DFT results

formula; space group; system; theory; remark; [010] migration barrier ΔE_mig without zero-point vibrational energy (ZPVE) [eV]; diffusion barrier along [010] with r2SCAN zero-point correction [eV]
rhodium silicide; Pnma; migration of the P interstitial, in its equilibrium configuration P kicks out a host Si atom and occupies its site; PBEsol on rescaled r²SCAN geometries; "not checked against measurements; the lowest interstitial has a host atom off its site, which may take a high barrier to reach; in the undisturbed crystal it would dissolve less, bind to vacancies more strongly and perhaps move faster; one hop wasn't confirmed by a DFT saddle, so a barrier may be higher; reaching this path from the most stable site may cost more"; 0.84; 0.83
molybdenum mononitride; Pnma; migration of the O interstitial, in its equilibrium configuration O kicks out a host N atom and occupies its site; r²SCAN+rVV10 on rescaled r²SCAN geometries; "not checked against measurements; the lowest interstitial has a host atom off its site, which may take a high barrier to reach; in the undisturbed crystal it would dissolve less, bind to vacancies much more strongly and perhaps move faster; the small cell strains the saddle, raising its energy; one hop wasn't confirmed by a DFT saddle, so a barrier may be higher; a lower path may have been missed; reaching this path from the most stable site may cost more"; 2.61; 2.62